{"compound": "Ru at the Σ5 (210)[001] symmetric tilt grain boundary in bcc W", "system": "1.11 solute atoms per nm²", "method": "RPBE", "remark": "the same calculation in r2SCAN missed its lab check", "min. E_seg, E(most stable segregation site) − E(most stable site in bulk W) [eV]": -1.38}